{"formula": "SnCa2Te3", "sg": "Immm", "xc": "r²SCAN + spin-orbit coupling", "remark": "The undoped crystal's own electrons and holes change the coefficient by 10 μV/K or more up to 10¹⁸ per cm³ at 900 K, and the second set's often at heavier doping and lower temperature too. Those values hang on the gap, and on giving electrons and holes the same relaxation time. r2SCAN usually makes a gap too narrow. HSE06 gives these bands a gap of 1.51 eV", "undoped carriers of each sign (600 K) [per cm³]": 5.8e+14, "undoped carriers of each sign (900 K) [per cm³]": 6.7e+16}
{"formula": "AuCdSb", "sg": "F-43m", "xc": "r²SCAN + spin-orbit coupling", "remark": "The undoped crystal's own electrons and holes change the coefficient by 10 μV/K or more up to 10²¹ per cm³ at 300 K, up to 10²¹ at 600 K and up to 10²¹ at 900 K, and the second set's often at heavier doping and lower temperature too. Those values hang on the overlap, and on giving electrons and holes the same relaxation time. r2SCAN can close a real gap. HSE06 gives these bands no gap", "undoped carriers of each sign (300 K) [per cm³]": 2.1e+21, "undoped carriers of each sign (600 K) [per cm³]": 2.1e+21, "undoped carriers of each sign (900 K) [per cm³]": 2.2e+21}
{"formula": "Ag3K3As2", "sg": "R-3m", "xc": "r²SCAN + spin-orbit coupling", "undoped carriers of each sign (600 K) [per cm³]": 2.1e+14, "undoped carriers of each sign (900 K) [per cm³]": 3.3e+16}
{"formula": "In2Se3", "sg": "Cc", "xc": "r²SCAN + spin-orbit coupling", "remark": "The undoped crystal's own electrons and holes change the coefficient by 10 μV/K or more up to 10¹⁸ per cm³ at 900 K, and the second set's often at heavier doping and lower temperature too. Those values hang on the gap, and on giving electrons and holes the same relaxation time. r2SCAN usually makes a gap too narrow. HSE06 gives these bands a gap of 1.43 eV", "undoped carriers of each sign (600 K) [per cm³]": 1.4e+15, "undoped carriers of each sign (900 K) [per cm³]": 7.8e+16}
{"formula": "Cu4CaP2", "sg": "P42/mnm", "xc": "r²SCAN + spin-orbit coupling", "remark": "The undoped crystal's own electrons and holes change the coefficient by 10 μV/K or more up to 10²¹ per cm³ at 300 K, up to 10²¹ at 600 K and up to 10²¹ at 900 K, and the second set's often at heavier doping and lower temperature too. Those values, of which some even have their sign reversed, hang on the overlap, and on giving electrons and holes the same relaxation time. r2SCAN can close a real gap", "undoped carriers of each sign (300 K) [per cm³]": 1.5e+21, "undoped carriers of each sign (600 K) [per cm³]": 1.6e+21, "undoped carriers of each sign (900 K) [per cm³]": 1.6e+21}
{"formula": "Cu2SiSeS2", "sg": "Imm2", "xc": "r²SCAN + spin-orbit coupling", "remark": "The undoped crystal's own electrons and holes change the coefficient by 10 μV/K or more up to 10¹⁹ per cm³ at 600 K and up to 10²⁰ at 900 K, and the second set's often at heavier doping and lower temperature too. Those values, of which some even have their sign reversed, hang on the gap, and on giving electrons and holes the same relaxation time. r2SCAN usually makes a gap too narrow. HSE06 gives these bands a gap of 1.26 eV", "undoped carriers of each sign (300 K) [per cm³]": 2.4e+15, "undoped carriers of each sign (600 K) [per cm³]": 8.9e+17, "undoped carriers of each sign (900 K) [per cm³]": 8.3e+18}
{"formula": "In4CdSb4Se", "sg": "R3m", "xc": "HSE06 + spin-orbit coupling", "undoped carriers of each sign (300 K) [per cm³]": 8.5e+16, "undoped carriers of each sign (600 K) [per cm³]": 7.1e+17, "undoped carriers of each sign (900 K) [per cm³]": 2.3e+18}
{"formula": "Ba2HfS4", "sg": "I4/mmm", "xc": "HSE06 + spin-orbit coupling", "undoped carriers of each sign (900 K) [per cm³]": 7.1e+15}